Simulation summary

| crystal | symmetry | system | functional | remark | result |
|---|---|---|---|---|---|
| TaTiN2 | I4_1/amd, No. 141 | vacancy-assisted diffusion of substitutional Ru on N sites, an ordered alloy | r2SCAN | this method missed its lab check; diffusion in real samples may be far faster | activation energy of diffusion with equilibrium vacancies (against N2) 3.38 eV |
| TiC | Fm-3m, No. 225 | vacancy-assisted Co migration, on Ti's site, paired with a vacancy of Ti, rich limits set by the pure elements or spontaneous vacancies, ignoring other compounds | r2SCAN | this method missed its lab check; an upper bound; a lower path may be missing; diffusion in real samples may be far faster | activation energy of diffusion with equilibrium vacancies (Ti-rich) 9.87 eV; activation energy of diffusion with equilibrium vacancies (C-rich) 9.07 eV |
| NiAl | Pm-3m | Ge migration by the vacancy mechanism, on Al's site, paired with a vacancy of Al, rich limits set by the pure elements or spontaneous vacancies, ignoring other compounds | PBEsol on r²SCAN geometries | the same calculation in r2SCAN missed its lab check; an upper bound; diffusion in real samples may be far faster | activation energy of diffusion with equilibrium vacancies (Ni-rich) 2.66 eV; activation energy of diffusion with equilibrium vacancies (Al-rich) 3.78 eV |
| CoSi2 | Fm-3m, No. 225 | vacancy-assisted Cu migration, on Si's site, paired with a vacancy of Si, rich limits set by the pure elements or spontaneous vacancies, ignoring other compounds | RPBE on r²SCAN geometries | the same calculation in r2SCAN missed its lab check; a structure wasn't relaxed in its final electronic state; diffusion in real samples may be far faster | activation energy of diffusion with equilibrium vacancies (Co-rich) 2.54 eV; activation energy of diffusion with equilibrium vacancies (Si-rich) 3.16 eV |